Calculated properties

- Sc3Ga2AlN6 (space group Cm): DFT (r2SCAN) harmonic average of the effective mass of holes over crystal directions 0.852 mₑ
- HfBaO2S (space group #123): PW91 (remark: doubtful) harmonic average of the effective mass of holes over crystal directions 1.659 mₑ